## a-InGaZnO4, O atom (bonded to 1 In and 2 Ga; 3.43 Å from the defect) at an O vacancy holding one H (charge +1; as H on metal; the missing O was bonded to 1 In and 2 Ga; nearest metals Ga at 1.9 Å, Ga at 2.1 Å, In at 2.3 Å, Zn at 2.8 Å and Zn at 3.1 Å)
DFT-r2SCAN results
remark: not checked against measurements; a learned potential made the glass; includes a lasting rearrangement of the glass; without the cell's charged background, about 0.2 eV higher per unit of positive charge; with the core hole its sign may differ
initial-state O 1s binding-energy shift (relative to its element's mean in the defect-free film): 0.21 eV
initial-state O 1s binding-energy shift (relative to the same atom without the defect): -0.22 eV

## amorphous phase of In-Ga-Zn-O with 1:3:2 cation stoichiometry, O atom (bonded to 2 In and 2 Ga; 2.89 Å from the defect) at an O vacancy holding one H (charge -1; as H on metal; the missing O was bonded to 1 In, 1 Ga and 2 Zn; nearest metals Zn at 1.4 Å, Ga at 1.6 Å, Zn at 2.3 Å, In at 2.4 Å and Ga at 3.4 Å)
DFT-r2SCAN results
remark: not checked against measurements; a learned potential made the glass; it may ionize in a larger cell; metals trap two of the electrons, and in HSE06 such forms are almost never as stable as charge +1; without the cell's charged background, about 0.2 eV higher per unit of positive charge; with the core hole its sign may differ
initial-state O 1s binding-energy shift (relative to its element's mean in the defect-free film): 0.40 eV
initial-state O 1s binding-energy shift (relative to the same atom without the defect): -0.07 eV

## amorphous In-Ga-Zn oxide (In:Ga:Zn = 2:1:1), O atom (neighbours Zn at 2.03 Å (which has 3 O), Zn at 2.04 Å (4 O), In at 2.19 Å (5 O), In at 2.23 Å (6 O); 2.52 Å from the defect) at interstitial H (charge -1; as H on metal; nearest metals Zn at 1.7 Å, In at 2.0 Å, Ga at 2.7 Å, In at 3.2 Å and In at 3.3 Å)
DFT-r2SCAN results
remark: not checked against measurements; a learned potential made the glass; usually not the lowest form at this charge; without the cell's charged background, about 0.2 eV higher per unit of positive charge; with the core hole its sign may differ
initial-state O 1s binding-energy shift (relative to its element's mean in the defect-free film): -0.58 eV
initial-state O 1s binding-energy shift (relative to the same atom without the defect): -0.69 eV